First-principles data

[HSE06] H-decorated N dangling bond with two Si neighbours near the interface of Si3N4 on the polar surfaces of Al0.25Ga0.75N, 5.4 Å into the amorphous Si3N4 from interface 1, the metal face, (0001), of Al0.25Ga0.75N against Si3N4 (remark: one site in one model; a lower structure may be missing; not checked against measurements): H binding energy (positive if bound) relative to interstitial H 5.7 Å into amorphous Si3N4, Fermi level at mid-gap of Al0.25Ga0.75N = 2.24 eV